DFT results

crystal  case  functional  shortest bond length Ni-Al [Å]  longest bond length Ni-Al [Å]  shortest bond length Ni-Ni [Å]  longest bond length Ni-Ni [Å]  bond length Ni-Ti (to the adsorbate) [Å]
clean NiAl(110) slab  surface Ni atom (bonded to 6 Al and 4 Ni, and to Ti of the adsorbate; 0.3 Å below the adsorbate-free surface's top heavy atom) beside intact adsorbed Ti(OMe)4, θ = 1.08 nm⁻²  r2SCAN+rVV10  2.34  2.61  2.69  3.06  2.29